First-principles data

r²SCAN+D3(BJ)-ATM+SOC run on (0 0 1) Sc3Se surface in Cmcm, #63, 16.9 Å film finished: density of states within about 0.2 eV of the Fermi level = 1.085 states/eV per atom
vdW-DF-C09 run on Pt2Fe2V, (001) slab, about 8 Å thick ({110} on the underlying tetragonal axes), with Ir for the outermost Pt (remark: doubtful) finished: work function = 4.3 eV
r2SCAN meta-GGA run on Na4MoN2O2 in P-1, neutral O vacancy (4-fold site), 36-atom cell, from the pure elements finished: formation energy = 5.1 eV
DFT (PBEsol) run on (11-20) Al4CdSb4S surface in R3m, #160, 4.3 Å film finished: electron affinity = 3.7 eV
HISS run on (1 1 0) Rh3MnHf4 surface in P4/mmm, #123, 4.5 Å film (remark: doubtful) finished: work function = 4.0 eV
vdW-DF3-opt2 run on Rh2MgSrGe2 in P4mm, #99 finished: density of states within about 0.4 eV of the Fermi level = 0.414 states/eV per atom
DFT (PBEsol) run on Ru2Co2NiSi10, (110) film, about 9 Å thick (on the ordered crystal's own axes) finished: density of states within about 0.2 eV of the Fermi level = 0.422 states/eV per atom
rMS-RPBEl run on LaRhPF in P4/nmm, (100) surface, 7.8 Å film finished: density of states within about 0.2 eV of the Fermi level = 0.333 states/eV per atom